DFT results

Formula, Space group, Theory, Remark, ΔE_f [eV per atom]
Ag2HgGeSe3Te, Cm, optB88-vdW, doubtful: it includes the strain energy of another functional's geometry, -0.12
tetragonal ordered Hf0.5Ti0.5Al, "P4/mmm, no. 123", DFT-LDA, -, -0.39
AgTaTe3, Cmcm, PET-OMat-S (machine-learned potential), -, -0.18
orthorhombic Ti5Cu, "Cmmm, no. 65", AM05, doubtful: it includes the strain energy of another functional's geometry, 0.04
monoclinic RhCu3Ag, "Cm, no. 8", MACE-MPA-0 (machine-learned potential), -, 0.11
orthorhombic Zn7S3Te4, "Imm2, no. 44", BLYP, doubtful: it includes the strain energy of another functional's geometry, -0.59
tetragonal YTiInAl, "P4mm, no. 99", MS-B86bl, not the ground state, -0.32
Na2Fe2OTe2, I4/mmm, GGA-PBEsol, -, -0.55